Calculations on oxygen vacancy (V_O) close to the interface between amorphous ZrO2 and amorphous Al2O3 (distance to interface 1 = 1.9 Å, in a-Al2O3, Al coordination number 3) with HISS (remark: one site in one model; includes a wider rearrangement of the stack; not converged with the cell's size; a lower structure may be missing; the same calculation in HSE06 missed its lab check) yield a defect level (+2/0) above EV of a-ZrO2 of 5.25 eV.
Calculations on missing O atom with N added, near the boundary of amorphous ZrO2 on amorphous SiO2 (0.3 Å from interface 1 on the amorphous ZrO2 side) with HISS (remark: one site in one model; the passivant doesn't stay bonded at the defect; the defect moves or rebonds away from this site; includes a wider rearrangement of the stack; an unsure charge correction; the same calculation in HSE06 missed its lab check) yield a defect level (+5/+3) above EV of a-ZrO2 of 1.14 eV.